Computed values

* MnRh2Cd4 (P4/mmm): MACE-MPA-0 (machine-learned potential) GH 18.83 GPa, VRH Young's modulus 52.73 GPa, elastic tensor component C11 142.8 GPa, elastic tensor component C12 33.70 GPa, elastic tensor component C13 86.57 GPa, elastic tensor component C33 94.15 GPa
* Hf2MoCd (P4/mmm), on the lattice of Hf2MoIn: MACE-MPA-0 (machine-learned potential) GH 60.38 GPa, VRH Young's modulus 156.7 GPa, elastic tensor component C11 212.7 GPa, elastic tensor component C12 81.72 GPa, elastic tensor component C13 101.1 GPa, elastic tensor component C33 172.3 GPa
* CoAg3 (Pm-3m): PET-OMat-S (machine-learned potential) GH 25.62 GPa, VRH Young's modulus 70.50 GPa, elastic tensor component C11 112.8 GPa, elastic tensor component C12 85.67 GPa, elastic tensor component C44 39.21 GPa, Poisson's ratio (Voigt–Reuss–Hill average) 0.376
* UFeSn (P-62m): PET-OMat-S (machine-learned potential) GH 45.17 GPa, VRH Young's modulus 120.4 GPa, elastic tensor component C11 159.1 GPa, elastic tensor component C12 99.43 GPa, elastic tensor component C13 97.10 GPa, elastic tensor component C33 175.7 GPa
* CdScPS (R3m): PET-OMAD-S (machine-learned potential) GH 9.76 GPa, VRH Young's modulus 27.88 GPa, elastic tensor component C11 77.86 GPa, elastic tensor component C12 55.02 GPa, elastic tensor component C13 54.37 GPa, elastic tensor component C33 98.99 GPa
* HfSi3C4 (Amm2): r²SCAN GH 101.4 GPa, VRH Young's modulus 259.3 GPa, Poisson's ratio (Voigt–Reuss–Hill average) 0.278, longitudinal wave speed cL in a polycrystal 7.743 km/s, S-wave velocity of the polycrystalline material 4.293 km/s
* Co2Cu4AgNi (Pmm2): MACE-MPA-0 (machine-learned potential) GH 52.87 GPa, VRH Young's modulus 140.6 GPa, Poisson's ratio (Voigt–Reuss–Hill average) 0.330, longitudinal wave speed cL in a polycrystal 4.802 km/s, S-wave velocity of the polycrystalline material 2.421 km/s, Debye temperature from elastic constants 349.2 K
* Zr4Ti4CdAg3 (I4mm): SevenNet-l3i5 (machine-learned potential) GH 28.47 GPa, VRH Young's modulus 78.26 GPa, elastic tensor component C11 136.1 GPa, elastic tensor component C12 69.81 GPa, elastic tensor component C13 96.05 GPa, elastic tensor component C33 156.0 GPa
* FePd6Cu (P4/mmm): EAM (force field) GH 54.31 GPa, VRH Young's modulus 148.6 GPa, elastic tensor component C11 228.9 GPa, elastic tensor component C12 167.4 GPa, elastic tensor component C13 166.9 GPa, elastic tensor component C33 228.0 GPa
* Sr3In3Ge2TaO14 (P321): GGA-PBEsol GH 15.91 GPa, VRH Young's modulus 45.16 GPa, elastic tensor component C11 112.5 GPa, elastic tensor component C12 89.78 GPa, elastic tensor component C13 63.35 GPa
* La2PdHgSb2O2 (P-4m2): MACE-MPA-0 (machine-learned potential) GH 28.66 GPa, VRH Young's modulus 76.17 GPa, elastic tensor component C11 112.8 GPa, elastic tensor component C12 63.35 GPa, elastic tensor component C13 55.56 GPa, elastic tensor component C33 96.95 GPa
* Mn5Co6Si (Immm): MACE-MPA-0 (machine-learned potential) GH 102.4 GPa, VRH Young's modulus 257.2 GPa, Poisson's ratio (Voigt–Reuss–Hill average) 0.256, longitudinal wave speed cL in a polycrystal 6.312 km/s, S-wave velocity of the polycrystalline material 3.617 km/s, Debye temperature from elastic constants 528.5 K
* Ca2LaNbO6 (C2/m): MACE-MPA-0 (machine-learned potential) GH 46.56 GPa, VRH Young's modulus 124.0 GPa, Poisson's ratio (Voigt–Reuss–Hill average) 0.332, longitudinal wave speed cL in a polycrystal 6.335 km/s, S-wave velocity of the polycrystalline material 3.179 km/s, Debye temperature from elastic constants 433.3 K
* Ge3STe2 (Cm): GGA-PBEsol GH 29.82 GPa, VRH Young's modulus 72.98 GPa, Poisson's ratio (Voigt–Reuss–Hill average) 0.224, longitudinal wave speed cL in a polycrystal 3.786 km/s, S-wave velocity of the polycrystalline material 2.259 km/s
* CdClI (P2_1/m): rev-vdW-DF2 GH 7.13 GPa, VRH Young's modulus 18.62 GPa, Poisson's ratio (Voigt–Reuss–Hill average) 0.306
* A15 V3Sn (Pm-3n): PET-OMat-S (machine-learned potential) GH 19.66 GPa, VRH Young's modulus 56.46 GPa, elastic tensor component C11 181.4 GPa, elastic tensor component C12 129.3 GPa, elastic tensor component C44 16.27 GPa, Poisson's ratio (Voigt–Reuss–Hill average) 0.436